DFT results

With PBE0-D3(BJ), we obtain for gaseous CaI2 a Ca-I bond length (central atom to ligand) of 2.820 Å, a q_IAO of the central Ca of 1.72 e and a Bader charge of the central Ca atom of 1.57 e.